Calculated properties

Q: What does RPBE//r2SCAN+rVV10 give for the removal of one surface atom as SiCl4(g) on monolayer Cl-terminated Si(111) (one Cl per top Si atom) after uptake of a further 3.5 Cl atoms per nm² (1.15 nm² supercell) (remark: not checked against measurements; a rebuilt layer, which a real surface needn't reach; an upper bound)?
A: The minimum removal energy over the sites sampled, any ligands coming from the surface is 0.05 eV.

Q: What does RPBE//r2SCAN+rVV10 give for the removal of one surface atom as CuCl(g) on Cl/Cu(111) with 9.1 Cl atoms nm⁻² adsorbed on the originally clean surface (0.66 nm² supercell) (remark: not checked against measurements; an upper bound)?
A: The minimum removal energy over the sites sampled, any ligands coming from the surface is 0.59 eV.